Calculated properties

r²SCAN run on ThHf4N6 (Cmcm) finished: bulk modulus B = 238 GPa